[r2SCAN ΔSCF] amorphous Ga-Zn oxide (Ga:Zn = 5:1), Zn atom (neighbours O at 1.88, 1.95, 2.00 and 2.07 Å; nearest metal Ga at 2.98 Å; 2.33 Å from the defect) at interstitial H (charge +1; as a hydroxyl; nearest metals Ga at 2.3 Å, Zn at 2.3 Å, Ga at 2.6 Å, Ga at 2.7 Å and Ga at 2.8 Å) (remark: not checked against measurements; a learned potential made the glass; includes a lasting rearrangement of the glass; without the cell's charged background, about 0.2 eV higher per unit of positive charge): core-level Zn 2p binding-energy shift (relative to its element's mean in the defect-free film) = -0.02 eV
[LAK ΔSCF on r2SCAN geometries] amorphous gallium zinc oxide with an atomic Ga:Zn ratio of 1:2, Zn atom (neighbours O at 1.99, 2.00 and 2.02 Å; H at 1.61 Å; nearest metal Zn at 2.70 Å; 1.61 Å from the defect) at interstitial H (charge -1; as H on metal; nearest metals Zn at 1.6 Å, Zn at 1.7 Å, Zn at 2.9 Å, Zn at 3.1 Å and Ga at 3.2 Å) (remark: not checked against measurements; a learned potential made the glass; usually not the lowest form at this charge; without the cell's charged background, about 0.2 eV higher per unit of positive charge): core-level Zn 2p binding-energy shift (relative to its element's mean in the defect-free film) = 0.06 eV
[HSE06 ΔSCF on r2SCAN geometries] amorphous indium gallium zinc oxide with an atomic ratio of In:Ga:Zn = 1:3:6, Zn atom (neighbours O at 1.93, 2.00 and 2.05 Å; H at 1.66 Å; nearest metal Zn at 2.92 Å; 1.66 Å from the defect) at an O vacancy holding two H (charge 0; as two H on metals; the missing O was bonded to 4 Zn; nearest metals Zn at 1.8 Å, Zn at 2.1 Å, Zn at 2.4 Å, Zn at 2.8 Å and Ga at 3.4 Å) (remark: not checked against measurements; a learned potential made the glass): core-level Zn 2p binding-energy shift (relative to its element's mean in the defect-free film) = 0.21 eV
[LAK ΔSCF on r2SCAN geometries] amorphous InGaZnO4 (cooled at 270 K/ps), Zn atom (neighbours O at 1.91 and 1.94 Å; H at 1.55 Å; nearest metal Zn at 2.95 Å; 1.55 Å from the defect) at an O vacancy with one H 2.1 Å away (charge -1; as H on metal; the missing O was bonded to 1 Ga and 3 Zn; the metals nearest to the vacant site are Ga at 1.7 Å, Zn at 1.8 Å, Zn at 2.0 Å, Zn at 2.6 Å and Zn at 2.7 Å) (remark: not checked against measurements; a learned potential made the glass; it may ionize in a larger cell; metals trap two of the electrons, and in HSE06 such forms are almost never as stable as charge +1; includes a lasting rearrangement of the glass; without the cell's charged background, about 0.2 eV higher per unit of positive charge): core-level Zn 2p binding-energy shift (relative to its element's mean in the defect-free film) = 0.12 eV